Calculated properties

- 2H-phase MoTe2 (P63/mmc) with 3.12% Re-for-Mo substitution (dopant concentration 4.1×10²⁰ cm⁻³), bulk layered, fixed cell of the undoped crystal (r2SCAN+rVV10), periodic neutral dopants, C2v site, SOC excluded: r²SCAN on r²SCAN+rVV10 geometries (remark: not checked against measurements; another form is close in energy, and other methods may prefer it) total moment μ_tot per dopant 1 μB, μ(Re) 0.48 μB, magnetic moment on the neighbours of Re 0.01 μB
- Zn2SnO4 (P4122) with 25% W substitution for Sn (3.1×10²¹ cm⁻³), periodic charge-neutral doping, pristine r2SCAN lattice constants, SOC not included: r2SCAN meta-GGA (remark: not checked against measurements; dopant states pin the Fermi level, so the carrier count is an estimate) total moment μ_tot per dopant 1.93 μB, μ(W) 1.48 μB, magnetic moment on the neighbours of W 0.08 μB
- 2H-phase MoTe2 (P63/mmc) with 4.17% Tc-for-Mo substitution (dopant concentration 5.4×10²⁰ cm⁻³), bulk layered, fixed cell of the undoped crystal (r2SCAN+rVV10), periodic neutral dopants, C2v site, SOC excluded: LAK on r²SCAN+rVV10 geometries (remark: not checked against measurements; another form is close in energy, and other methods may prefer it) total moment μ_tot per dopant 1 μB, μ(Tc) 0.61 μB, magnetic moment on the neighbours of Tc 0.00 μB
- Zn2SnO4 (P4122) with Ce on 12.5% of the Zn sites (3.1×10²¹ cm⁻³), periodic array of neutral dopants, site beside 4 O, at the undoped r2SCAN lattice, no spin-orbit coupling: TASK on r²SCAN geometries (remark: not checked against measurements) total moment μ_tot per dopant 1.04 μB, μ(Ce) 0.96 μB, magnetic moment on the neighbours of Ce -0.04 μB
- InP (F-43m) with Pb on 3.12% of the In sites (6.1×10²⁰ cm⁻³), periodic array of neutral dopants, at the undoped r2SCAN+rVV10 lattice, no spin-orbit coupling: r2SCAN meta-GGA (remark: not checked against measurements; its carriers are neither clearly free nor bound) total moment μ_tot per dopant 0.91 μB, μ(Pb) 0.13 μB, magnetic moment on the neighbours of Pb 0.40 μB
- Nb-doped α-Ga2O3 (R-3c) with 6.25% of the Ga sites substituted (2.6×10²¹ cm⁻³), periodic charge-neutral doping, pristine r2SCAN lattice constants, SOC not included: LAK on r²SCAN geometries (remark: not checked against measurements) total moment μ_tot per dopant 2 μB, μ(Nb) 1.52 μB, magnetic moment on the neighbours of Nb 0.07 μB